DFT results

* Ge2Sn4Se5Te (P3m1), -1% biaxial strain in the (11-20) plane: HSE06 calculated electronic band gap 0.4 eV
* RbLaTl₂I₆ (R3): MS1 calculated electronic band gap 3.2 eV
* Ca2Y2AgAuTe6 (Amm2): BEEF-vdW calculated electronic band gap 0.8 eV
* ordered FeSn₀.₅Ge₀.₅ (Fm3̄m), on the lattice of Fe2AlGe: PBEsol+SOC calculated electronic band gap 0.0 eV